Simulation summary

B3 aluminum antimonide by PBE → direction-averaged hole mass mh (harmonic mean) 0.163 m₀ [experimental value: hole mass = 0.4 m_e]
B₂NP (P3m1, No. 156) by r2SCAN+rVV10 → direction-averaged hole mass mh (harmonic mean) 0.305 m₀
quartz (silica) (P3₁21, No. 152), +0.75% biaxial strain parallel to (0001) by PBE+D4 (remark: doubtful) → direction-averaged hole mass mh (harmonic mean) 3.485 m₀
gallium telluride, atomically thin sheet, both in-plane lattice constants changed by +2% by LDA → direction-averaged hole mass mh (harmonic mean) 1.455 m₀
InScN₂ (P3m1, No. 156), +2% biaxial strain parallel to (0001) by PBE → direction-averaged hole mass mh (harmonic mean) 1.227 m₀
Rb5NaSe3 (P-62m) by PBE (remark: doubtful) → direction-averaged hole mass mh (harmonic mean) 0.775 m₀
ZrSnS₂Se₂ (P-3m1, No. 164) by vdW-DF-cx → direction-averaged hole mass mh (harmonic mean) 0.531 m₀
InGaO₃ (R3c, No. 161), +3.6% [1-100]/[11-20] shear strain by PBEsol (remark: doubtful) → direction-averaged hole mass mh (harmonic mean) 1.454 m₀
GeSn₂N₄ (P2₁/m, No. 11), +2% biaxial strain parallel to (001) by PBE (remark: doubtful: the gap is so narrow that the bands may be inverted) → direction-averaged hole mass mh (harmonic mean) 2.215 m₀
Rb₄Ca₃CdCl₁₂ (Im-3m, No. 229), ε_[001] = +1.5%, uniaxial by PBEsol (remark: doubtful) → direction-averaged hole mass mh (harmonic mean) 1.549 m₀
CdZnGeO₄ (Imma, No. 74), lattice parameters set to CdZnSiO₄ values by PBEsol (remark: doubtful) → direction-averaged hole mass mh (harmonic mean) 1.480 m₀
Sr₂TiSnO₆ (P4/m, No. 83), -2.25% biaxial strain parallel to (110) by RPBE → direction-averaged hole mass mh (harmonic mean) 1.165 m₀
BaAg₂SnS₄ (I222, No. 23), +0.5% biaxial strain parallel to (001) by PBEsol (remark: doubtful: the gap is so narrow that the bands may be inverted) → direction-averaged hole mass mh (harmonic mean) 0.389 m₀
ZnIn₂Se₂Te₂ (C2, No. 5) by PBEsol → direction-averaged hole mass mh (harmonic mean) 0.151 m₀
Al₅PAs₄ (R3m, No. 160), lattice parameters set to Ga₅PAs₄ values by r2SCAN → direction-averaged hole mass mh (harmonic mean) 0.309 m₀
Mo₂SSe₃ (P-3m1, No. 164), -0.75% biaxial strain parallel to (0001) by PBE+D3(BJ) → direction-averaged hole mass mh (harmonic mean) 1.021 m₀, E_strained − E_unstrained 1.754 meV atom⁻¹, half-trace of the in-plane stress tensor (compression negative) -1.819 GPa